Computed values

The (100) surface plane of Ag2 Ca1 Ge1 S4 (I-42m) (2 S termination above CaAg2Ge) was studied in r2SCAN, where its computed surface gap equals 0.45 eV.